Simulation summary

According to r²SCAN, SrAl2Ge2 (P-3m1, trigonal) has a ΔHf of -0.5 eV/atom.

At the LDA level, ordered NbAs1.5P0.5 (Cm, monoclinic) (remark: doubtful: it includes the strain energy of another functional's geometry) shows a ΔHf of -0.6 eV/atom.